Calculated properties

Ru at the Ir(111)/TiN(111) coincidence interface with N-terminated TiN, one solute atom per 1.02 nm², matched at 16:13 surface cells, rotated by 13.9°, TiN strained by 0.8% and 0.8% by DFT-r2SCAN (remark: not checked against measurements; an idealized interface, with no sites tried inside the TiN) -> free-surface segregation energy of a substitutional solute in bulk iridium, segregated to the TiN fracture surface (negative if bound) 1.26 eV